* Ag2BeSiSe4(110) surface (I-4): r2SCAN+rVV10 electron affinity (semilocal DFT) 3.78 eV, ionisation potential from a semi-local functional 5.68 eV
* GaBH4(210) surface (F-43m): r2SCAN+rVV10 (remark: the crystal distorts in a learned potential) electron affinity (semilocal DFT) 2.66 eV, ionisation potential from a semi-local functional 6.40 eV
* Ba2Bi2O5 (P21/c), (100) surface: r2SCAN+rVV10 electron affinity (semilocal DFT) 2.76 eV, ionisation potential from a semi-local functional 4.94 eV
* LaAl3O6(10-1) surface (C2/c): r2SCAN+rVV10 electron affinity (semilocal DFT) 2.44 eV, ionisation potential from a semi-local functional 7.06 eV
* Rb2LiAlAs2(101) surface (Pmma): r2SCAN+rVV10 (remark: about 1.1 eV more on a face of like energy) electron affinity (semilocal DFT) 1.95 eV, ionisation potential from a semi-local functional 2.09 eV
* Ba2SrTi2O7 (P4/nmm), (001) surface: r2SCAN meta-GGA electron affinity (semilocal DFT) 0.97 eV, ionisation potential from a semi-local functional 3.25 eV
* LaPaO4(010) surface (Pbcm): r2SCAN meta-GGA (remark: a learned potential puts a cut that couldn't be used 0.27 J/m² lower; the crystal distorts in a learned potential) electron affinity (semilocal DFT) 1.98 eV, ionisation potential from a semi-local functional 5.27 eV
* CaBi4O9 (P2/c), (010) surface: r2SCAN+rVV10 (remark: edges about 1.7 eV higher on a face of like energy) electron affinity (semilocal DFT) 6.03 eV, ionisation potential from a semi-local functional 7.43 eV
* alpha-LiUO2(AsO4), (011) surface: r2SCAN+rVV10 electron affinity (semilocal DFT) 5.50 eV, ionisation potential from a semi-local functional 8.18 eV
* BePo(10-10) surface (P6_3mc): r2SCAN+rVV10 electron affinity (semilocal DFT) 2.73 eV, ionisation potential from a semi-local functional 4.79 eV
* Na4BaTi2Si10B2O30(100) surface (P-1): r2SCAN+rVV10 electron affinity (semilocal DFT) 3.01 eV, ionisation potential from a semi-local functional 7.08 eV
* Hg2(OH)F3·H2O(100) surface (P2_1/m): r2SCAN+rVV10 (remark: from the mean of two faces 0.3 eV apart; about 0.5 eV more on a face of like energy; the crystal distorts in a learned potential) electron affinity (semilocal DFT) 5.35 eV, ionisation potential from a semi-local functional 7.40 eV
* Ti2ON2(001) surface (P1): r2SCAN+rVV10 (remark: from the mean of two faces 0.4 eV apart; a learned potential puts a cut that couldn't be used 0.16 J/m² lower) electron affinity (semilocal DFT) 4.54 eV, ionisation potential from a semi-local functional 5.86 eV
* Y2WO6(112) surface (P2_12_12_1): r2SCAN meta-GGA (remark: from the mean of two faces 0.5 eV apart; about 0.4 eV less on a face of like energy) electron affinity (semilocal DFT) 3.31 eV, ionisation potential from a semi-local functional 7.30 eV
* BiTa6O10(AsO4)5 (P1), (001) surface: r2SCAN+rVV10 (remark: a learned potential puts a cut that couldn't be used 0.07 J/m² lower) electron affinity (semilocal DFT) 7.75 eV, ionisation potential from a semi-local functional 9.78 eV
* CrNb4V2SiO20(001) surface (P-4): r2SCAN+rVV10 electron affinity (semilocal DFT) 6.93 eV, ionisation potential from a semi-local functional 9.13 eV